Calculated properties

Q: What does DD-PBE0 on HSE06 geometries give for Ca on Al's site next to Mg on Al's site in wurtzite AlN [P63mc] (charge 0, spin 1, about Cs symmetry, nucleus: Mg with 4 N at 2.00 to 2.06 Å, part of the defect, 3.3 Å from the atom with the most spin) (remark: the ground state is unsure)?
A: The ²⁵Mg quadrupolar coupling constant CQ is 8.40 MHz and the Voronoi atomic spin population ρ is -0.002 electrons.

Q: What does hybrid DFT (HSE06) give for the N–Ti complex (N_O–Ti_Mg) in MgO (charge +2, spin 1/2, about C2v symmetry, nucleus: Mg with 5 O at 2.06 to 2.10 Å and 1 N at 2.25 Å, 2.25 Å from the atom with the most spin)?
A: The ²⁵Mg quadrupolar coupling constant CQ is 1.29 MHz, the nuclear quadrupole coupling asymmetry η is 0.18, the Voronoi atomic spin population ρ is -0.003 electrons, the spin-up minus spin-down s occupation in the atom's PAW sphere is -0.001 electrons and the spin-up minus spin-down p occupation in the atom's PAW sphere is -0.001 electrons.

Task: estimate the DD-PBE0 on HSE06 geometries result for Mg on C's site next to a vacancy of C in C [Fd-3m] (charge +1, spin 3/2, about C2h symmetry, nucleus: Mg with 6 C at 2.09 to 2.10 Å, part of the defect, 2.1 Å from the atom with the most spin) (remark: a state with opposed spins is lower; the ground state is unsure).
Answer: ²⁵Mg quadrupolar coupling constant CQ -26.0 MHz and Voronoi atomic spin population ρ 0.155 electrons

Q: What does hybrid DFT (HSE06) give for Mg on Si's site next to N on C's site in 4H-SiC [P63mc] (4H polytype, charge 0, spin 1/2, on the hexagonal site of C and the quasi-cubic site of Si, about C1 symmetry, nucleus: Mg with 3 C at 2.06 to 2.18 Å and 1 N at 2.07 Å, part of the defect, 2.18 Å from the atom with the most spin)?
A: The ²⁵Mg quadrupolar coupling constant CQ is 13.4 MHz, the nuclear quadrupole coupling asymmetry η is 0.83, the Voronoi atomic spin population ρ is 0.053 electrons, the spin-up minus spin-down s occupation in the atom's PAW sphere is -0.002 electrons, the spin-up minus spin-down p occupation in the atom's PAW sphere is 0.016 electrons and the d-orbital spin population in the atom's PAW sphere is 0.006 electrons.